{"formula": "dissociative ionization of gaseous C2HCl3 by electron impact to give rearranged CCl2CH⁺, neutral Cl and 2 outgoing electrons", "case": "parent molecule: trichloroethylene", "xc": "PBE0-D3(BJ)//ωB97X-D3(BJ)", "thermochemical threshold energy at 0 K [eV]": 12.48}
{"formula": "reaction TiCpNCl2* → TiCpNCl* + Cl* on N/Ti-terminated TiN(100)", "xc": "harmonic transition-state theory on RPBE//rev-vdW-DF2", "log10 of the forward rate constant in s⁻¹ (200 °C)": 3.1, "log10 of the forward rate constant in s⁻¹ (300 °C)": 4.6, "log10 of the forward rate constant in s⁻¹ (400 °C)": 5.7, "log10 of the backward rate constant in s⁻¹ (300 °C, per site at unit coverages)": 6.6}
{"formula": "amorphous InGaZnO_x (In/Ga/Zn molar ratio 1/4/1)", "case": "O atom (bonded to 2 In and 1 Ga; 3.01 Å from the defect) at an O vacancy (charge 0; the missing O was bonded to 1 In and 2 Ga; nearest metals Ga at 1.6 Å, Ga at 1.7 Å, In at 2.0 Å, Ga at 3.0 Å and Ga at 3.3 Å)", "xc": "LAK on r2SCAN geometries", "remark": "such values missed their lab check; a learned potential made the glass", "quadrupole coupling C_Q of ¹⁷O [MHz]": 3.97}
{"formula": "one NO molecule on free-standing monolayer h-BN with a triangular nine-atom hole (six B and three N) whose 9 rim atoms each carry one H", "case": "at the transition state for passing through", "xc": "r2SCAN+rVV10", "distance of its centre of mass from the sheet's mid-plane [Å]": 0.58, "lateral distance of its centre of mass from the defect's centre [Å]": 0.55, "angle between the line from the molecule's N to its O and the normal that points away from the sheet [degrees]": 149, "Bader charge of the molecule [e]": -0.03, "shortest distance from the molecule's N to the sheet's H [Å]": 2.18, "shortest distance from the molecule's O to the sheet's H [Å]": 2.17}
{"formula": "isolated neutral P–Rh atom pair", "case": "pair potential normalized to the Coulomb repulsion of the bare nuclei, lowest electronic state obtained", "xc": "scalar-relativistic r2SCAN", "remark": "not checked against measurements", "screening function (1.8 Å apart)": -0.000466, "screening function (2 Å apart)": -0.000643}
{"formula": "reaction GaCl3(PH3)(g) → GaCl3(g) + PH3(g)", "xc": "r2SCAN-D4//ωB97X-D3(BJ)", "remark": "not checked against measurements", "bond dissociation energy at 0 K [eV]": 0.72}
{"formula": "wurtzite-structure AlN with 8.33% of its cation sites occupied by In", "case": "(0001) film, +3% biaxial strain, one Al44In4N48 SQS", "xc": "DFT (r2SCAN)", "remark": "not checked against measurements", "longitudinal sound speed along c at open circuit [km/s]": 9.66}
{"formula": "gas-phase reaction Al(CH3)3 + SiH(OSiH3)3 → Al(Si(OSiH3)3)(CH3)2 + CH4", "case": "second reactant: a molecular model of a hydride; surface modeled: silica", "xc": "ωB97M-V//ωB97X-D3(BJ)", "Eckart tunneling factor at the highest transition state (100 °C)": 4.6, "Eckart tunneling factor at the highest transition state (200 °C)": 2.3, "Eckart tunneling factor at the highest transition state (300 °C)": 1.7, "Eckart tunneling factor at the highest transition state (400 °C)": 1.5}
{"formula": "a free-standing (001) film of 6 cation layers cut from tetragonal (P42/nmc) HfO2", "case": "indexed on a 3.6 × 3.6 × 5.2 Å cell, with 2 NH3 taken up on each face per 25 Å² cell", "xc": "HSE06 on r2SCAN+rVV10 geometries", "remark": "not checked against measurements; it may have no barrier to the lower form; sensitive to the arrangement of H; only metastable", "magnitude of the difference between its faces' vacuum levels [eV]": 0.01, "change in ionisation energy from the bare film (from the bulk band edge, mean of both faces) [eV]": -3.76}
{"formula": "germanium-I", "case": "Zn_i defect, total magnetization (μB): 1 for q = +1, 0 for q = 0", "xc": "HISS", "remark": "this method missed its lab check", "transition level above valence band (+1/0) [eV]": 0.65, "transition level below conduction band (+1/0) [eV]": 0.42}
{"formula": "near-interfacial V_O in an amorphous Al2O3/SiO2 bilayer, both layers amorphous", "case": "site with 1 Al and 1 Si neighbors in amorphous Al2O3, 0.6 Å away from interface 1", "xc": "hybrid DFT (HSE06)", "remark": "one site in one model; a metastable level; this method missed its lab check; includes rebonding", "vertical level above valence band of amorphous Al2O3 (charge +1 to 0) [eV]": 5.26, "relaxation energy after the vertical transition (charge +1 to 0) [eV]": 3.23, "vertical level above valence band of amorphous Al2O3 (charge 0 to +1) [eV]": 0.43, "relaxation energy after the vertical transition (charge 0 to +1) [eV]": 1.59, "mass-weighted displacement ΔQ between the charge states (+1/0) [amu^½ Å]": 7.2}
{"formula": "(In, F) co-substituted perovskite SrTiO3 (1 In on Ti sites and 1 F on O sites per 4 formula units)", "case": "0 K clamped monodomain response, lowest-energy atomic arrangement found, zero-stress geometry in P1, axes a_pc ≤ b_pc ≤ c_pc", "xc": "DFT-PBEsol", "remark": "the same calculation in r2SCAN+rVV10 missed its lab check; the cell is polar, so this may be a frozen ferroelectric's response; omits the quantum motion that keeps real SrTiO3 non-polar", "permittivity between fields of ±1 MV/cm (along a)": 89.6, "polarization induced by 1 MV/cm (along a, in the stiffer sense) [μC/cm²]": 6.77, "energy density stored at 1 MV/cm (along a, in the stiffer sense) [J/cm³]": 3.02, "polarization induced by 1 MV/cm (along a, in the softer sense) [μC/cm²]": 8.91, "energy density stored at 1 MV/cm (along a, in the softer sense) [J/cm³]": 4.20}